Computed values

## rocksalt GaN (#225), Nb atom occupying a Ga lattice site, site fraction 1/27
TASK results
remark: doubtful: the moment doesn't fit the electron count, so bands are partly filled on this k-mesh
net spin magnetisation per cell: 1.556 Bohr magnetons
highest spin moment of any atom: 1.067 Bohr magnetons

## Pb5S4Se(001) surface (#87), film thickness 11.9 Å
HSE12 results
calculated E_gap: 2.43 eV

## Al5Mn (#189), neutral missing Mn atom, 36 atoms/cell
BEEF-vdW results
remark: doubtful: the moment doesn't fit the electron count, so bands are partly filled on this k-mesh
net spin magnetisation per cell: 1.266 Bohr magnetons
highest spin moment of any atom: 1.214 Bohr magnetons

## Al2B4N5P (#146), ultrathin sheet, 1 ML
rev-vdW-DF2 results
remark: doubtful
VBM depth below vacuum: 5.51 eV

## La9AlSn2 (P4/mmm), Sb substituting for Sn, 1 in 4
MACE-MPA-0 (machine-learned potential) results
substitutional energy: -0.53 eV

## CoNi2Al4 (R-3m), Au substituting for Ni, 1 in 8
HSEsol results
DOS within ~0.4 eV of EF: 0.189 states/eV per atom

## Co2Cu5Ni (#25), neutral Co-on-Cu antisite defect (site 4 of 5), 32 atoms/cell
mTASK results
DOS within ~0.4 eV of EF: 0.546 states/eV per atom
spin polarization around the Fermi energy: -52.43 %
net spin magnetisation per cell: 18.64 Bohr magnetons
highest spin moment of any atom: 2.159 Bohr magnetons

## Y6RhZn (C2/m)
r2SCAN results
unit cell dimension a: 6.979 Å
lattice parameter b: 6.975 Å
c: 9.713 Å

## Al2InP3 (#9), As atom occupying a P lattice site (site 3 of 3), site fraction 1/24
LDA results
remark: doubtful: it includes the strain energy of another functional's geometry
substitutional energy: 0.15 eV

## SiSn (P63mc), (11-20) surface, 6.3 Å film, hydrogen-capped
r²SCAN+rVV10 results
calculated E_gap: 2.21 eV

## CuIr2Ta (#139)
PBEsol results
DOS within ~0.4 eV of EF: 0.576 states/eV per atom

## IrLa2MgO6(010) surface (#14), film thickness 5.6 Å
HSE06 results
remark: doubtful: it includes the strain energy of another functional's geometry
surface energy σ: 1.38 J/m^2

## Fe4Pd4Ni (I4/mmm), (001) surface, 3.6 Å film
r²SCAN+rVV10 results
remark: doubtful
DOS within ~0.2 eV of EF: 0.808 states/eV per atom
spin polarization around the Fermi energy: -59.35 %

## CrV11 (#65)
SevenNet-l3i5 (machine-learned potential) results
E_form: -0.03 eV per atom

## CrCsI3 (#60), Cl atom occupying an I lattice site (site 1 of 2), site fraction 1/24
HSE06 results
remark: doubtful: it includes the strain energy of another functional's geometry
substitutional energy: -0.86 eV

## Se (#221), substitutional I impurity, site fraction 1/32
PBEsol+D3(BJ) results
DOS within ~0.4 eV of EF: 0.536 states/eV per atom

## CaNiGe (P4/nmm), (100) surface, 10.3 Å film
PBEsol results
E_vac − EF: 3.34 eV

## CdMgTe4Zn2(11-20) surface (#156), film thickness 4.4 Å
HSE06 results
VBM depth below vacuum: 6.25 eV

## YMn3Al3GaO12 (R-3)
PBEsol results
remark: not the ground state
magnetization M: 0.60 μB/atom

## Br4FeTl(001) surface (#52), film thickness 5.1 Å
HSE06 results
remark: not the ground state
surface energy σ: 0.02 J/m^2

## As2In2MgSe2Zn (#6)
r2SCAN results
ΔE_mix vs. R3m ZnInAsSe and R3m MgInAsSe: 3.013 meV atom⁻¹

## Nb4Si3W(101) surface (#140), film thickness 11.2 Å
optB88-vdW results
DOS within ~0.2 eV of EF: 0.550 states/eV per atom

## In2SnGeTe4 (P2/m), Bi substituting for Te (next to 2 Ge, 3 In and 1 Sn), 6.25% Bi
r2SCAN results
unit cell dimension a: 7.577 Å
lattice parameter b: 4.388 Å
c: 7.601 Å
⟨dNN⟩ (dopant site, 6-fold coordination): 3.091 Å
relative variation of the volume per atom: 0.051 %

## C2SbSc4Te(11-20) surface (#187), film thickness 8.6 Å
HSE06 results
DOS within ~0.2 eV of EF: 0.097 states/eV per atom